Simulation summary

Zn2TeF8 (C2/m)
functional: r2SCAN
hole mass (along a): 0.81 m_e
hole mass (along b): 0.94 m_e

Na₂Mn₂OSe₂ (No. 139)
functional: r2SCAN
hole mass (in the ab plane): 0.72 m_e
hole mass (along c): 43 m_e

K6H5Cl (C2/m)
functional: r2SCAN
hole mass (at 4° from the normal to the ab plane): 3.7 m_e
hole mass (at 4° from a): 6.2 m_e
hole mass (along b): 6.9 m_e

C12H8IN3 (P-1)
functional: r²SCAN+rVV10
hole mass (at 8° from [011]): 4.2 m_e
hole mass (at 16° from [01−1]): 8.7 m_e